Computed values

* Mn₂RhB₂ (Cmmm, #65): r2SCAN meta-GGA DOS within ~0.2 eV of E_F 0.370 states/eV per atom, DOS spin polarization near E_F 23.78 %, maximum spin magnetic moment on a single atom 3.098 μ_B
* Sn₃Pb₃Si₂ (P3m1, #156), +0.5% biaxial strain in the (0001) plane: MS1 DOS within ~0.2 eV of E_F 0.188 states/eV per atom, strain energy per atom 0.254 meV atom⁻¹, mean in-plane stress (negative in compression) 0.298 GPa